Cr(O2)F2 (space group C2/m)
functional: r2SCAN+rVV10
quadrupole coupling size (O): 13.3 MHz
highest NQR line (O): 3.70 MHz
field gradient Vzz (F): -8.61 ×10²¹ V/m²
field gradient's asymmetry (F): 0.78